Computed values

Crystal & Space group & System & Functional & Remark & Result \\
\hline
Ti$_{2}$Al & I4/mmm & Zn$_{Al}$, 1 out of 9 & r2SCAN+SOC & - & ΔE$_{sub}$ 0.3 eV \\
W4Mo3C7 & P-6m2 & - & PBEsol+DMFT & - & maximum PM-phase persistent d-shell moment 0.047 Bohr magnetons; largest equal-time local magnetic moment of any d shell 1.704 Bohr magnetons \\
Rb3OI & P63/mmc & (11-20) surface, 11.6 Å film & HSEsol+SOC & - & VBM depth below vacuum 2.5 eV \\
Ga$_{2}$BP$_{3}$ & Cm & - & PET-OMat-S (machine-learned potential) & - & softest optical mode frequency at q = 0 (negative if unstable) 101.2 cm^-1 \\
Sc$_{5}$Ru$_{4}$Pt & P4/mmm & - & DFT (PBEsol) & - & DOS near E$_{F}$ (about ±0.2 eV) 0.644 states/eV per atom; Voigt–Reuss–Hill shear modulus 62.14 GPa; Hill-averaged Young's modulus 164.6 GPa; elastic tensor component C$_{11}$ 258.8 GPa; elastic tensor component C$_{12}$ 109.6 GPa; elastic tensor component C$_{13}$ 103.6 GPa \\
TiNb$_{2}$ & I4/mmm & (110) surface, 11.5-Å-thick slab & r2SCAN+SOC & - & DOS near E$_{F}$ (about ±0.2 eV) 1.550 states/eV per atom \\
BaMgAuGa$_{2}$ & Imm2 & (100) surface, 6.7-Å-thick slab & HISS+SOC & - & electron work function 3.1 eV \\
BaB$_{2}$GeO$_{6}$ & R$\bar{3}$ & N$_{O}$, 1 out of 24 & HSE06 hybrid DFT & - & lattice parameter a 4.852 Å; unit-cell edge length c 17.36 Å; mean shortest interatomic distance from the doping site 1.429 Å; relative change in volume per atom 0.634 % \\
TaW$_{2}$Mo & P4mm & - & DFT (PBEsol) & - & softest optical mode frequency at q = 0 (negative if unstable) 120.7 cm^-1 \\
SrSiAs$_{2}$ & - & (110)-oriented slab, thickness ≈ 10 Å, indices referred to the ordered cell & HLE16 & - & electron affinity χ 3.8 eV \\
CuZnP2O7 & C2 & N substituting for O (site 1 of 4), 1 in 28 & BEEF-vdW & doubtful: it includes the strain energy of another functional's geometry & ΔE$_{sub}$ 4.3 eV \\
VAu & P21/m & (010) surface, 4.1 Å film & DFT (PBEsol) & - & DOS near E$_{F}$ (about ±0.2 eV) 0.556 states/eV per atom \\
SrYZn$_{2}$Ga$_{2}$ & C2/m & La$_{Sr}$, 1 out of 4 & WC & - & DOS near E$_{F}$ (about ±0.4 eV) 0.433 states/eV per atom \\
Cr$_{3}$Fe$_{3}$GeAs$_{2}$ & P31m & - & r2SCAN meta-GGA & - & DOS near E$_{F}$ (about ±0.4 eV) 0.996 states/eV per atom; spin polarisation in the vicinity of the Fermi level -11.09 %; maximum site-projected spin moment 2.792 Bohr magnetons \\
Mg$_{2}$TiAu$_{3}$ & P4/mmm & (110) surface, 8.9-Å-thick slab & r2SCAN meta-GGA & - & electron work function 4.0 eV \\
orthorhombic Cu$_{2}$GeSe$_{3}$ & - & As$_{Se}$ (next to 3 Cu and 1 Ge), 1 out of 15 & r2SCAN meta-GGA & - & DOS near E$_{F}$ (about ±0.4 eV) 0.228 states/eV per atom \\
W$_{3}$Si$_{4}$ & I4/mmm & Zn$_{Si}$ (10-fold site), 2.78% Zn-doped & AM05 & - & DOS near E$_{F}$ (about ±0.4 eV) 0.236 states/eV per atom \\
Ba$_{2}$Mg$_{2}$Ga & C2/c & Ga$_{Mg}^{0}$, 40-atom supercell, elemental reference states & r2SCAN+SOC & doubtful: it includes the strain energy of another functional's geometry & formation enthalpy -0.7 eV \\
Fr$_{4}$TlBr$_{5}$ & I4 & - & PET-MAD-S 1.6 (machine-learned potential) & - & ΔE$_{f}$ -1.8 eV per atom \\
As$_{8}$Te$_{3}$ & C2/m & v$_{As}^{0}$ (site 3 of 4), tellurium-rich, 33 atoms/cell & rMS-RPBEl & doubtful: it includes the strain energy of another functional's geometry & formation enthalpy 0.3 eV \\
CoTi$_{2}$Ge$_{2}$ & P4/mbm & (100) surface, 12.1-Å-thick slab & r2SCAN meta-GGA & - & DOS near E$_{F}$ (about ±0.2 eV) 0.539 states/eV per atom \\
TiSn$_{4}$S$_{8}$Se$_{2}$ & C2/m & two-dimensional structure, 1L & rev-vdW-DF2 & doubtful: the gap is so narrow that the bands may be inverted & reciprocal of the direction-averaged inverse hole effective mass 0.280 mₑ \\
La6BiO12 & R-3 & N substituting for O (next to 1 Bi), 1 in 24 & DFT (PBEsol) & - & lattice parameter a 10.42 Å; unit-cell edge length c 9.875 Å; mean shortest interatomic distance from the doping site 2.173 Å; relative change in volume per atom 0.514 % \\
rock-salt TiN & Fm-3m & Gd substituting for Ti, 1 in 16 & DFT (PBEsol) & - & lattice parameter a 4.252 Å; mean dopant–neighbour distance over the 6 closest atoms 2.240 Å; relative change in volume per atom 3.500 % \\